Calculated properties

Compound; Space group; Method; Atomic volume [Å3/atom]
SnSiGe2; P3m1; DFT (LDA); 23.7
SnSiO4; Pmn21; DFT-PBEsol; 10.0